Simulation summary

| Formula | Case | Functional | Remark | Result |
|---|---|---|---|---|
| sapphire (Al2O3) | oxygen divacancy, charge -1, spin 1/2, about Ci symmetry, nucleus: Al with 6 O at 1.84 to 1.98 Å, 5.52 Å from the atom with the most spin, mean of 2 alike | DD-PBE0 on HSE06 geometries | - | ²⁷Al CQ 2.63 MHz; Voronoi spin population of the atom 0.003 electrons |
| a shorted capacitor of wurtzite Al0.67Sc0.33N (0001) between Mo(110) electrodes | 10 cation planes thick, ordered alloy with zigzag chains of the rarer cation, bcc Mo strained to fit the film, abrupt single-domain model | RPBE on r2SCAN+rVV10 geometries | the same calculation in HSE06 missed its lab check | Schottky barrier for electrons ΦBn (P away from the contact) 0.89 eV; Schottky barrier for electrons ΦBn (P toward the contact) 1.27 eV; Φp (P pointing away from the interface) 2.10 eV; hole SBH at the interface on the head side of the polarization vector 1.72 eV |
| gas-phase dissociation GaMe2(OMe)⁻ → GaMe(OMe) + CH3⁻ | - | ωB97M-V//ωB97X-D3(BJ) | not checked against measurements; the ion is at best metastable | ΔE_diss(0 K) 3.11 eV |
| chlorine transfer from adsorbed TaCl5 to the N-terminated ε-TaN(10-11) surface to form adsorbed TaCl4 | - | rev-vdW-DF2 | this method missed its lab check; it probably has a faster way to split | forward activation barrier from the adsorbed reactant 0.03 eV; Ea,app (from the gas-phase reactant) -4.13 eV |